Task: estimate the hybrid DFT (HSE06) result for interstitial Re in diamond cubic Si (Fd-3m) (charge -1, spin 1, about Td symmetry, nucleus: Si with 4 Si at 2.31 to 2.39 Å and 1 Re at 2.46 Å, 2.46 Å from the atom with the most spin, mean of 4 alike) (remark: sensitive to the k-mesh).
Answer: spin-up minus spin-down electron count in the atom's Voronoi cell 0.159 electrons, PAW-sphere s spin population of the atom 0.003 electrons, site-projected net spin of p character (PAW sphere) 0.054 electrons and d-orbital spin population in the atom's PAW sphere 0.001 electrons

Task: estimate the DD-PBE0 on HSE06 geometries result for the Si_Hf-N_i complex in baddeleyite-type HfO2 (charge 0, spin 1/2, about C1 symmetry, nucleus: Hf with 7 O at 2.03 to 2.36 Å and 1 N at 2.77 Å, 2.77 Å from the atom with the most spin) (remark: this charge is never the stable one).
Answer: spin-up minus spin-down electron count in the atom's Voronoi cell 0.013 electrons

Task: estimate the DD-PBE0 on HSE06 geometries result for the O_C-V_C complex in 4H-SiC (4H polytype, charge -1, spin 1/2, on the hexagonal site of C and the quasi-cubic site of C, about Cs symmetry, nucleus: Si with 2 C at 2.19 to 2.20 Å and 3 Si at 2.30 to 2.42 Å, with the most spin).
Answer: spin-up minus spin-down electron count in the atom's Voronoi cell 0.155 electrons

Q: What does PBEsol on HSE06 geometries give for the V_N-H_i complex in beta-Si3N4 (charge -1, spin 1/2, on the N site with 3 Si at a mean 1.74 Å, about C1 symmetry, nucleus: Si with 1 H at 1.58 Å and 3 N at 1.74 to 1.77 Å, with the most spin) (remark: this charge is never the stable one)?
A: The spin-up minus spin-down electron count in the atom's Voronoi cell is 0.272 electrons.